First-principles data

Crystal & Symmetry & System & Functional & Remark & Result \\
\hline
ZnSnSbAs & R3m & T = 300 K & r2SCAN+rVV10 & - & lattice thermal conductivity within one 100 nm grain (a) 6.3 W/(m K); lattice thermal conductivity within one 100 nm grain (b) 6.3 W/(m K); lattice thermal conductivity within one 100 nm grain (c) 3.0 W/(m K) \\
cubic strontium nickel molybdate & - & - & r2SCAN+U & has imaginary modes & most imaginary phonon frequency -115 cm-1; highest phonon frequency 840 cm-1 \\
germanium disulfide & P4_2/nmc & T = 300 K & r2SCAN+rVV10 & - & lattice thermal conductivity (a) 37 W/(m K); lattice thermal conductivity (b) 37 W/(m K); lattice thermal conductivity (c) 1.3 W/(m K) \\
DyPdBi & F-43m & - & r2SCAN & - & mean phonon frequency 106 cm-1; Debye temperature of the mean phonon frequency 202 K; widest phonon gap 0 cm-1; zero point energy 19.6 meV/atom; isochoric specific heat at 298 K 0.153 J/(g K) \\
CaAsP & C2 & T = 600 K & r2SCAN & - & frequency below which heat is carried (50%) 60 cm-1; frequency below which heat is carried (90%) 125 cm-1 \\
RuIrF6 & R-3 & at 600 K & r2SCAN & - & frequency below which heat is carried (50%) 67 cm-1; frequency below which heat is carried (90%) 151 cm-1 \\
Li2BaMg2Ge2 & R-3m & - & HSE06 + SOC & - & undoped Seebeck coefficient with scattering by density of states (300 K) -13 μV/K; undoped Seebeck coefficient with scattering by density of states (600 K) -14 μV/K; undoped Seebeck coefficient with scattering by density of states (900 K) -14 μV/K \\
Cu2CdSiSe2S2 & Fmm2 & - & r2SCAN & signs depend on the cell's orientation & second-harmonic coefficient (d32) 28.6 pm/V; second-harmonic coefficient (d33) 18.9 pm/V; second-harmonic coefficient (d31) -0.94 pm/V \\
Ba7Ge(BO3)6 & R-3 & T = 600 K & r2SCAN & - & lattice thermal conductivity (a) 0.83 W/(m K); lattice thermal conductivity (b) 0.83 W/(m K); lattice thermal conductivity (c) 0.90 W/(m K) \\
cobalt carbonate & Pnma & - & r2SCAN+U & without LO-TO splitting & highest zone-center phonon frequency 1531 cm⁻¹ \\
copper(I) phosphate & P-3m1 & electrons as charge carriers & r2SCAN + SOC & The undoped crystal's own electrons and holes change the coefficient by 10 μV/K or more up to 10¹⁸ per cm³ at 600 K and up to 10¹⁹ at 900 K, and the second set's often at heavier doping and lower temperature too. Those values hang on the gap, and on giving electrons and holes the same relaxation time. r2SCAN usually makes a gap too narrow. HSE06 gives these bands a gap of 1.96 eV & Seebeck coefficient at 600 K (doping 1e+18 per cm³) -564 μV/K; Seebeck coefficient at 600 K (doping 1e+19 per cm³) -426 μV/K; Seebeck coefficient at 600 K (doping 1e+20 per cm³) -234 μV/K; Seebeck coefficient at 600 K (doping 1e+21 per cm³) -65 μV/K \\
brookite (titanium dioxide) & - & - & r2SCAN & - & mean on site force constant (Ti) 319 N/m; mean on site force constant (O) 214 N/m \\
BaIn2O4 & P21/m & holes & HSE06 + SOC & - & Seebeck coefficient at 600 K (doping 1e+19 per cm³) 629 μV/K; Seebeck coefficient at 600 K (doping 1e+20 per cm³) 431 μV/K; Seebeck coefficient at 600 K (doping 1e+21 per cm³) 238 μV/K \\
Rh4AlSi3 & R3 & - & r2SCAN & - & plasma energy 3.1 eV; root mean square Fermi speed 0.28 ×10⁶ m/s; coupling weighted logarithmic mean phonon energy 19 meV; coupling weighted root mean square phonon energy 23 meV; lambda times mean square phonon energy 390 meV²; phonon energy below which half of lambda lies 18 meV \\
MgZn2Se3 & Cc & T = 600 K & r2SCAN & - & median free path (heat carriers) 70 nm; median speed (heat carriers) 2.2 km/s; median lifetime (heat carriers) 27 ps \\
Ni4Ir & I4/m & - & r2SCAN & - & rms displacement along one axis at 298 K (Ni) 0.066 Å; rms displacement along one axis at 298 K (Ir) 0.058 Å \\
In2HfF6 & P-3m1 & - & r2SCAN+rVV10 & without LO-TO splitting & highest zone-center phonon frequency 583 cm⁻¹ \\
LiDySe2 & R-3m & - & r2SCAN & - & static dielectric constant 19.2 \\
CaTe2O5 & P2_1/c & electrons as charge carriers & r2SCAN + SOC & - & highest power factor over relaxation time (300 K) 4.3 ×10¹⁰ W/(m K² s); highest power factor over relaxation time (600 K) 9.7 ×10¹⁰ W/(m K² s); highest power factor over relaxation time (900 K) 13 ×10¹⁰ W/(m K² s) \\
cesium hexafluoroplatinate(IV) & P-3m1 & - & r2SCAN & - & isochoric specific heat at 298 K 0.337 J/(g K) \\
CuTe2Br & P2_1/c & electrons as charge carriers & r2SCAN + SOC & The undoped crystal's own electrons and holes change the coefficient by 10 μV/K or more up to 10¹⁸ per cm³ at 600 K and up to 10¹⁹ at 900 K, and the second set's often at heavier doping and lower temperature too. Those values hang on the gap, and on giving electrons and holes the same relaxation time. r2SCAN usually makes a gap too narrow. HSE06 gives these bands a gap of 1.25 eV & Seebeck coefficient at 900 K (doping 1e+18 per cm³) -255 μV/K; Seebeck coefficient at 900 K (doping 1e+19 per cm³) -372 μV/K; Seebeck coefficient at 900 K (doping 1e+20 per cm³) -282 μV/K; Seebeck coefficient at 900 K (doping 1e+21 per cm³) -113 μV/K \\
Sr3Mn2HfO9 & P-3m1 & - & r2SCAN+U & has imaginary modes & most imaginary phonon frequency -54 cm-1; highest phonon frequency 850 cm-1 \\
Ba2Sc2(B2O5)(BO3)2 & C2/c & holes & r2SCAN + SOC & - & highest power factor over relaxation time (300 K) 9.8 ×10¹⁰ W/(m K² s); highest power factor over relaxation time (600 K) 14 ×10¹⁰ W/(m K² s); highest power factor over relaxation time (900 K) 13 ×10¹⁰ W/(m K² s) \\
Ca2ScAlSe5 & Cmc2_1 & - & r2SCAN & - & largest shear thickness coupling k2 4.2 %; largest clamped film e31f 0.43 C/m²; largest harvesting figure 1.0 GPa \\